formula & symmetry & functional & remark & relative energy vs. the R3m polymorph [meV/atom] \\
\hline
cubic NbS2 (niobium(IV) sulfide) & Pa-3, cubic & DFT (LDA) & doubtful: it includes the strain energy of another functional's geometry & 399.5 \\
rock-salt SiC & Fm-3m & GFN1-xTB (tight binding) & - & 825.1 \\
wurtzite indium mononitride & P6_3mc, hexagonal & DFT (r2SCAN) & - & -7.92 \\
hexagonal GeC (germanium carbide) & P-6m2, hexagonal & DFT (LDA) & doubtful: it includes the strain energy of another functional's geometry & 1173 \\
orthorhombic BSe (boron monoselenide) & Fmm2, orthorhombic & rev-vdW-DF2 & - & 2.37 \\
rhombohedral ZrI2 (zirconium(II) iodide) & R-3, rhombohedral & DFT (LDA) & doubtful: it includes the strain energy of another functional's geometry & 145.5 \\
wurtzite tin monocarbide & - & DFT (r2SCAN) & - & -1.72 \\
FeCu2Al4 & R-3m & OFR2 & doubtful: it includes the strain energy of another functional's geometry & -41.12 \\